Calculated properties

compound; space group; case; functional; average distance between the defect Be atom and 2 neighboring O atoms [Å]
beta-gallium(III) oxide; C2/m; pair made of gallium-site zirconium and gallium-site beryllium, C1-symmetry pair on gallium sites with coordination numbers 4 and 6, Q = 0 e; HSE06 at r2SCAN's lattice; 1.650